[r²SCAN] Li2AgAl [F-43m] (remark: not checked against measurements): area fraction of open FS sheets = 87 %, closed hole pockets, proportion of FS area = 14 %
[r²SCAN] L10 ZnNi (remark: not checked against measurements): area fraction of open FS sheets = 52 %, closed hole pockets, proportion of FS area = 46 %, closed electron pockets, proportion of FS area = 2 %
[r²SCAN] rock-salt yttrium monosulfide [Fm-3m] (remark: not checked against measurements): area fraction of open FS sheets = 94 %, closed electron pockets, proportion of FS area = 6 %
[r²SCAN] fluorite-type PtAl2 [Fm-3m] (remark: not checked against measurements): area fraction of open FS sheets = 86 %, closed hole pockets, proportion of FS area = 13 %